Simulation summary

Task: estimate the LAK on r2SCAN geometries result for an O atom (bonded to 1 In, 1 Ga and 1 Zn; 2.83 Å from the defect) at interstitial H (charge +1; as a hydroxyl; nearest metals Ga at 2.3 Å, Ga at 2.4 Å, Zn at 2.6 Å, Zn at 2.6 Å and Ga at 2.9 Å) in amorphous form of InGaZnO₄ (remark: such values missed their lab check; a learned potential made the glass).
Answer: C_Q(¹⁷O) 3.67 MHz

Q: What does LAK on r2SCAN geometries give for an O atom (bonded to 1 In, 1 Ga and 1 Zn at 1.82 to 2.04 Å) in amorphous multicomponent oxide with In, Ga and Zn cations in a mole ratio of 1:1:2 (no defects, quench #5) (remark: such values missed their lab check; a learned potential made the glass)?
A: The C_Q(¹⁷O) is 4.88 MHz.

Task: estimate the r2SCAN with semicore states result for an O atom (bonded to 1 In and 2 Ga at 1.85 to 2.11 Å) in amorphous In-Ga-Zn oxide (In:Ga:Zn = 2:2:1) (defect-free, quenched sample 4) (remark: such values missed their lab check; a learned potential made the glass).
Answer: C_Q(¹⁷O) 3.30 MHz

Task: estimate the HSE06 on r2SCAN geometries result for an O atom (bonded to 1 In and 3 Zn at 1.96 to 2.14 Å) in amorphous multicomponent oxide with In, Ga and Zn cations in a mole ratio of 2:1:3 (no defects, quench #1) (remark: such values missed their lab check; a learned potential made the glass).
Answer: C_Q(¹⁷O) -2.14 MHz

Task: estimate the r2SCAN meta-GGA result for an O atom (bonded to 4 In; 3.54 Å from the defect) at an O vacancy (charge 0; the missing O was bonded to 3 In and 1 Ga; nearest metals In at 1.5 Å, In at 1.9 Å, Ga at 2.4 Å, In at 2.8 Å and Zn at 3.2 Å) in amorphous multicomponent oxide with In, Ga and Zn cations in a mole ratio of 2:1:1 (remark: such values missed their lab check; a learned potential made the glass; includes a lasting rearrangement of the glass).
Answer: C_Q(¹⁷O) 2.12 MHz and asymmetry parameter of the nuclear quadrupole interaction 0.54

Task: estimate the HSE06 on r2SCAN geometries result for an O atom (bonded to 1 In, 1 Ga and 2 Zn at 2.01 to 2.21 Å) in amorphous multicomponent oxide with In, Ga and Zn cations in a mole ratio of 1:3:2 (no defects, quench #4) (remark: such values missed their lab check; a learned potential made the glass).
Answer: C_Q(¹⁷O) -2.64 MHz

Task: estimate the r2SCAN meta-GGA result for an O atom (bonded to 2 In and 2 Ga at 1.91 to 2.39 Å) in amorphous multicomponent oxide with In, Ga and Zn cations in a mole ratio of 4:1:1 (no defects, quench #1) (remark: such values missed their lab check; a learned potential made the glass).
Answer: C_Q(¹⁷O) 4.50 MHz and asymmetry parameter of the nuclear quadrupole interaction 0.35

Q: What does HSE06 on r2SCAN geometries give for an O atom (bonded to 4 In at 2.12 to 2.24 Å) in amorphous In-Ga-Zn oxide (In:Ga:Zn = 10:1:1) (defect-free, quenched sample 1) (remark: such values missed their lab check; a learned potential made the glass)?
A: The C_Q(¹⁷O) is -1.79 MHz.

Q: What does HSE06 on r2SCAN geometries give for an O atom (bonded to 1 In, 1 Ga and 2 Zn at 1.87 to 2.20 Å) in amorphous multicomponent oxide with In, Ga and Zn cations in a mole ratio of 4:2:3 (no defects, quench #4) (remark: such values missed their lab check; a learned potential made the glass; the sign means little, as η is near 1)?
A: The C_Q(¹⁷O) is 2.22 MHz.